crystal, case, functional, remark, Eth for recoil ejection [eV], threshold recoil energy normalized to the frozen-atom removal energy
"hydroxylated monoclinic HfO2(001), with 7.6 bridging OH per nm², then modified (OH replaced by Cl: 0.9 per nm²)", "recoil ejection of Cl from the surface, Cl knocked outward at 0° to the surface normal, no atom higher, 2 Cl-Hf bonds to the substrate, 1.06 nm² supercell at 0 K", r2SCAN molecular dynamics, "not checked against measurements; it probably comes clear as an ion, and the cost of making it neutral is counted", 6.46, 1.21